Computed values

We ran WC on CsK3Cl4 (R-3m) (remark: doubtful: it includes the strain energy of another functional's geometry) and found that its energy of formation is -2.1 eV per atom.